wurtzite BeO, Li on the Be site (Li(Be)) by r²SCAN → closest lithium–oxygen distance, charge state 0 1.77 Å, Li off-site displacement, q = 0 0.09 Å
cubic perovskite TiSrO₃, Li on the Sr site (Li(Sr)) by HSE06 → closest lithium–oxygen distance, charge state +1 1.99 Å, Li off-site displacement, q = +1 0.74 Å, closest lithium–oxygen distance, charge state -1 2.09 Å, Li off-site displacement, q = -1 1.06 Å
cubic La₂O₃ (Ia3̄), Li interstitial (Liᵢ) by HSE06 → closest lithium–oxygen distance, charge state 0 1.88 Å
cuprite (Cu₂O), Li on the Cu site (Li(Cu)) by HSE06 → closest lithium–oxygen distance, charge state 0 1.79 Å, Li off-site displacement, q = 0 0.01 Å
HfO₂ (Pca2₁), Li on the Hf site (Li(Hf)) by r²SCAN → closest lithium–oxygen distance, charge state 0 1.89 Å, Li off-site displacement, q = 0 0.46 Å, closest lithium–oxygen distance, charge state -1 1.93 Å, Li off-site displacement, q = -1 0.34 Å, closest lithium–oxygen distance, charge state -3 2.00 Å, Li off-site displacement, q = -3 0.33 Å
ZrO2 (Pca21), interstitial Li by HSE06 (remark: this charge state isn't settled) → closest lithium–oxygen distance, charge state -1 1.82 Å
rutile SnO₂, Li on the Sn site (Li(Sn)) by r²SCAN → closest lithium–oxygen distance, charge state -1 2.05 Å, Li off-site displacement, q = -1 0.01 Å, closest lithium–oxygen distance, charge state -2 2.05 Å, Li off-site displacement, q = -2 0.01 Å, closest lithium–oxygen distance, charge state -3 2.07 Å, Li off-site displacement, q = -3 0.02 Å
cubic Dy₂O₃, Li interstitial (Liᵢ) by r²SCAN (remark: this charge state isn't settled) → closest lithium–oxygen distance, charge state 0 1.83 Å
alpha-TeO2 (P41212), interstitial Li by DD-RSH-CAM → closest lithium–oxygen distance, charge state +1 1.85 Å
GaInZnO₄ (R3m), Li on the In site (Li(In)) by r²SCAN (remark: this charge state isn't settled) → closest lithium–oxygen distance, charge state +1 1.87 Å, Li off-site displacement, q = +1 0.58 Å, closest lithium–oxygen distance, charge state -1 2.02 Å, Li off-site displacement, q = -1 0.27 Å, closest lithium–oxygen distance, charge state -2 2.18 Å, Li off-site displacement, q = -2 0.06 Å
B-Ta₂O₅, Li on the Ta site (Li(Ta)) by DD-RSH-CAM (remark: this charge state isn't settled) → closest lithium–oxygen distance, charge state -1 1.92 Å, Li off-site displacement, q = -1 0.40 Å, closest lithium–oxygen distance, charge state -4 1.90 Å, Li off-site displacement, q = -4 0.08 Å